First-principles data

[r2SCAN+rVV10] MgGa2SnAs4 (I-42m), T = 600 K: lattice thermal conductivity (kL) = 7.2 W/(m K), lattice thermal conductivity without isotope scattering = 7.2 W/(m K), lattice thermal conductivity at a grain size of 100 nm = 3.8 W/(m K), lattice component of thermal diffusivity = 4.4 mm²/s, constant-volume volumetric heat capacity ρc_v = 1.64 MJ/(m³ K), heat-capacity-weighted anharmonic linewidth (% of frequency) = 1.7
[r2SCAN with spin–orbit coupling] Ca2Zn2As3 (C2/m), mobile electrons (remark: The undoped crystal's own electrons and holes change the coefficient by 10 μV/K or more up to 10¹⁸ per cm³ at 600 K and up to 10¹⁹ at 900 K, and the second set's often at heavier doping and lower temperature too. Those values, of which some even have their sign reversed, hang on the gap, and on giving electrons and holes the same relaxation time. r2SCAN usually makes a gap too narrow. HSE06 gives these bands a gap of 0.80 eV): thermoelectric power (TEP) at 600 K with doping of 1e+18 per cubic centimetre = -334 uV/K, thermoelectric power (TEP) at 600 K with doping of 1e+19 per cubic centimetre = -349 uV/K, thermoelectric power (TEP) at 600 K with doping of 1e+20 per cubic centimetre = -169 uV/K, thermoelectric power (TEP) at 600 K with doping of 1e+21 per cubic centimetre = -35 uV/K